Simulation summary

Si2H6 adsorbed on Si(100)-(2×1), with one H on each dimer atom, coverage 0.85 per nm², intact | r2SCAN+rVV10 | closest nonbonded contact between adsorbate Si and surface H: 2.81 angstrom | largest change in Si-Si bond length on adsorption: 0.014 angstrom | largest change in Si–H bond distance upon adsorption: 0.004 angstrom